Calculated properties

| compound | symmetry | theory | formation energy per atom [eV per atom] |
|---|---|---|---|
| Zr2Ti2C3 | C2/m | PET-OMat-S (machine-learned potential) | -0.84 |